Simulation summary

zinc-blende InP in F-43m, B on In's site; HSE06 hybrid DFT (remark: shallow levels aren't counted); energetically favoured charge state throughout the gap 0 e
Si, Sn–Sn complex ($\mathrm{Sn_{Si}}$–$\mathrm{Sn_{Si}}$); HSE06 hybrid DFT (remark: shallow levels aren't counted); energetically favoured charge state throughout the gap 0 e
GaN, Be–S complex ($\mathrm{Be_{Ga}}$–$\mathrm{S_{N}}$); HSE06 hybrid DFT (remark: shallow levels aren't counted); energetically favoured charge state throughout the gap 0 e
diamond-cubic Ge in Fd-3m, As on Ge's site next to Ga on Ge's site; HSE06 hybrid DFT (remark: shallow levels aren't counted); energetically favoured charge state throughout the gap 0 e
β-Ga2O3 in C2/m, Si on Ga's site next to Zr on Ga's site; HSE06 hybrid DFT (remark: shallow levels aren't counted); energetically favoured charge state throughout the gap 2 e
zinc-blende SiGe in F$\bar{4}$3m, P replacing Ge ($\mathrm{P_{Ge}}$), alloy in an ordered configuration; HSE06 hybrid DFT (remark: shallow levels aren't counted); energetically favoured charge state throughout the gap 1 e
InGaZnO$_4$ in P2/m, Al replacing Zn ($\mathrm{Al_{Zn}}$), alloy in an ordered configuration; HSE06 hybrid DFT (remark: shallow levels aren't counted); energetically favoured charge state throughout the gap 1 e
ZnO, Ga–Si complex ($\mathrm{Ga_{Zn}}$–$\mathrm{Si_{Zn}}$); HSE06 hybrid DFT (remark: shallow levels aren't counted); energetically favoured charge state throughout the gap 3 e